Calculated properties

Q: What does DFT-PBEsol give for TiSnS4 in I-4, #82?
A: The elastic constant C13 is 15.71 GPa, the elastic constant C33 is 36.52 GPa, the elastic constant C44 is 14.03 GPa, the Hill-averaged Poisson ratio is 0.229, the longitudinal wave velocity of the polycrystalline aggregate is 2.940 km/s and the speed of sound (shear waves, polycrystal) is 1.742 km/s.

Task: estimate the vdW-DF3-opt1 result for B2AsP in Cm, #8.
Answer: average volume per atom 12.7 Å^3/atom

Q: What does HSE03 give for KCuO in Cmcm, #63?
A: The calculated minimum vertical band gap is 2.339 eV, the G_Hill is 8.11 GPa, the E_Hill is 22.11 GPa, the Hill-averaged Poisson ratio is 0.362, the longitudinal wave velocity of the polycrystalline aggregate is 3.551 km/s and the speed of sound (shear waves, polycrystal) is 1.649 km/s.

Q: What does PET-OMat-S+D3(BJ) (machine-learned potential) give for rhombohedral InSe ((0001) plane strained biaxially by -3%)?
A: The energy relative to the unstrained structure is 12.88 meV/atom and the half-trace of the in-plane stress tensor (compression negative) is -2.497 GPa.